Simulation summary

Q: What does MACE-MPA-0 (machine-learned potential) give for a neutral H interstitial defect in tetragonal CaPt$_{4}$Ge$_{2}$ (space group No. 136) (relative to the pure elements, supercell of 28 atoms)?
A: The ΔE$_{f}$ is 0.29 eV.

Task: estimate the BEEF-vdW result for a neutral native Pt interstitial in tetragonal Ca$_{2}$Pt$_{4}$ZnSn$_{3}$ (space group No. 115) (relative to the pure elements, supercell of 30 atoms) (remark: doubtful: it includes the strain energy of another functional's geometry).
Answer: ΔE$_{f}$ 0.56 eV

Task: estimate the optB88-vdW result for a neutral S-on-Sn antisite in triclinic Pb$_{3}$SnS$_{4}$ (space group No. 2) (relative to the pure elements, supercell of 32 atoms) (remark: doubtful: it includes the strain energy of another functional's geometry).
Answer: ΔE$_{f}$ 2.27 eV

Task: estimate the MACE-MPA-0 (machine-learned potential) result for a neutral Ba vacancy in orthorhombic BaGa$_{2}$Ge$_{2}$ (space group No. 63) (relative to the pure elements, supercell of 30 atoms).
Answer: ΔE$_{f}$ 2.52 eV

Q: What does r2SCAN give for a neutral O interstitial in YPd9In2 (space group P4/mmm) (24-atom cell, from the pure elements)?
A: The ΔE$_{f}$ is -0.79 eV.

Q: What does MACE-MPA-0 (machine-learned potential) give for a neutral Br vacancy in Sr2TeBr2 (space group P-3m1) (30-atom cell, from the pure elements) (remark: doubtful: it includes the strain energy of another functional's geometry)?
A: The ΔE$_{f}$ is 3.61 eV.

Q: What does HSE06 give for a neutral Ti-on-Zr antisite (site 2 of 2) in orthorhombic Zr$_{2}$Ti$_{3}$NbN$_{6}$ (space group No. 25) (relative to the pure elements, supercell of 48 atoms) (remark: doubtful: it includes the strain energy of another functional's geometry)?
A: The ΔE$_{f}$ is -0.11 eV.

Q: What does r2SCAN give for a neutral Ge vacancy (next to 3 Co and 7 Ni) in orthorhombic CoNiGe (space group No. 26) (relative to the pure elements, supercell of 24 atoms) (remark: doubtful)?
A: The ΔE$_{f}$ is 0.95 eV.

Task: estimate the r2SCAN-L result for a neutral C vacancy (next to 1 Nb, 1 Ta and 4 Ti) in Ti2TaNbC4 (space group I4/mmm) (32-atom cell, from the pure elements) (remark: doubtful: it includes the strain energy of another functional's geometry).
Answer: ΔE$_{f}$ 0.99 eV

Q: What does PBEsol give for a neutral Ni vacancy (next to 8 Ni and 4 Ta) in TaNi6In (space group P4/mmm) (32-atom cell, from the pure elements)?
A: The ΔE$_{f}$ is 2.28 eV.

Q: What does HSE06 give for a neutral F interstitial defect in cubic LiInRh$_{4}$O$_{8}$ (space group No. 216) (relative to the pure elements, supercell of 28 atoms) (remark: doubtful: it includes the strain energy of another functional's geometry)?
A: The ΔE$_{f}$ is -0.06 eV.

Q: What does HSE06 give for a neutral Au vacancy in monoclinic AgAuS$_{2}$ (space group No. 12) (relative to the pure elements, supercell of 36 atoms) (remark: doubtful: it includes the strain energy of another functional's geometry)?
A: The ΔE$_{f}$ is 2.96 eV.

Q: What does PBEsol give for a neutral Pd vacancy (site 1 of 4) in tetragonal CaMg$_{2}$Pd$_{9}$ (space group No. 123) (relative to the pure elements, supercell of 24 atoms)?
A: The ΔE$_{f}$ is 1.05 eV.

Q: What does MACE-MPA-0 (machine-learned potential) give for the Y_Mg^0 defect (next to 10 Mg, 1 Mn and 1 Y) in intermetallic Mg14YMn (space group P-6m2, #187) (32-atom supercell, elemental reference states)?
A: The ΔE$_{f}$ is -0.02 eV.

Task: estimate the SevenNet-0 (machine-learned potential) result for a neutral Pd vacancy in Pd2Ni (space group I4/mmm) (27-atom cell, Pd-rich).
Answer: ΔE$_{f}$ 1.17 eV

Task: estimate the AM05 result for a neutral Cu vacancy (site 4 of 4) in AuCu7Sn8 (space group P-3m1) (48-atom cell, from the pure elements) (remark: doubtful: it includes the strain energy of another functional's geometry).
Answer: ΔE$_{f}$ 0.61 eV

Q: What does r2SCAN give for a neutral P vacancy (site 1 of 4) in orthorhombic Ga$_{4}$Al$_{3}$P$_{7}$ (space group No. 44) (relative to the pure elements, supercell of 28 atoms)?
A: The ΔE$_{f}$ is 4.27 eV.

Q: What does optB88-vdW give for a neutral Fe-on-Co antisite (next to 4 Co, 2 Fe, 2 Mn and 4 Ni) in monoclinic MnFe$_{2}$Co$_{3}$Ni$_{6}$ (space group No. 10) (relative to the pure elements, supercell of 24 atoms) (remark: doubtful: it includes the strain energy of another functional's geometry)?
A: The ΔE$_{f}$ is 0.23 eV.

Q: What does SevenNet-0 (machine-learned potential) give for a neutral Sn-on-Sr antisite in orthorhombic SrSnSeTe (space group No. 25) (relative to the pure elements, supercell of 32 atoms)?
A: The ΔE$_{f}$ is 3.21 eV.

Task: estimate the r2SCAN result for a neutral H interstitial defect in rhombohedral Ba$_{2}$TlNbO$_{6}$ (space group No. 148) (relative to the pure elements, supercell of 30 atoms).
Answer: ΔE$_{f}$ 0.93 eV

Task: estimate the r2SCAN result for a neutral Ge vacancy (site 5 of 5) in SnGe11 (space group P31m) (36-atom cell, Ge-rich).
Answer: ΔE$_{f}$ 2.57 eV

Task: estimate the MACE-MPA-0 (machine-learned potential) result for a neutral Ni vacancy (12-fold site) in TiNi12 (space group I4/mmm) (26-atom cell, Ti-rich).
Answer: ΔE$_{f}$ 1.21 eV

Task: estimate the r2SCAN result for a neutral Cu vacancy in monoclinic Sr$_{2}$Cu$_{2}$ZrSe$_{5}$ (space group No. 12) (relative to the pure elements, supercell of 30 atoms).
Answer: ΔE$_{f}$ 0.57 eV

Task: estimate the r2SCAN result for a neutral C interstitial defect in tetragonal Cu$_{3}$AsTe$_{4}$ (space group No. 121) (relative to the pure elements, supercell of 32 atoms).
Answer: ΔE$_{f}$ 3.39 eV

Q: What does MACE-MPA-0 (machine-learned potential) give for a neutral Ga-on-Fe antisite (site 4 of 4) in monoclinic Hf$_{3}$Fe$_{8}$Ga (space group No. 8) (relative to the pure elements, supercell of 36 atoms)?
A: The ΔE$_{f}$ is -0.22 eV.

Task: estimate the r2SCAN+rVV10 result for a neutral native Sn interstitial in hexagonal Hf$_{5}$Sn$_{3}$ (space group No. 193) (32-atom supercell, Hf-rich conditions) (remark: doubtful).
Answer: ΔE$_{f}$ 1.02 eV

Task: estimate the PBEsol result for a neutral Ta vacancy (next to 4 Mo and 4 Ta) in cubic Ta$_{3}$Mo (space group No. 225) (32-atom supercell, Ta-rich conditions).
Answer: ΔE$_{f}$ 3.59 eV

Task: estimate the r2SCAN result for a neutral Ge vacancy (site 4 of 6) in rhombohedral ordered Ge$_{0.75}$Si$_{0.25}$ (space group No. 160) (72-atom supercell, Ge-rich conditions) (remark: doubtful).
Answer: ΔE$_{f}$ 2.57 eV

Q: What does r2SCAN give for a neutral Te vacancy (site 5 of 6) in trigonal MgHg$_{2}$Zn$_{3}$Te$_{6}$ (space group No. 156) (relative to the pure elements, supercell of 48 atoms)?
A: The ΔE$_{f}$ is 1.94 eV.

Q: What does PET-OMat-S+D3(BJ) (machine-learned potential) give for a neutral Zr-on-Pd antisite in tetragonal Zr$_{2}$PdS$_{4}$ (space group No. 141) (relative to the pure elements, supercell of 28 atoms)?
A: The ΔE$_{f}$ is -0.99 eV.

Q: What does PBEsol give for a neutral Ga vacancy (site 2 of 2) in monoclinic Ga$_{3}$Al$_{4}$N$_{7}$ (space group No. 12) (relative to the pure elements, supercell of 42 atoms) (remark: doubtful)?
A: The ΔE$_{f}$ is 4.82 eV.

Q: What does LDA give for a neutral Al vacancy in ZnGa8Al2 (space group P4/mmm) (33-atom cell, from the pure elements) (remark: doubtful: it includes the strain energy of another functional's geometry)?
A: The ΔE$_{f}$ is 0.13 eV.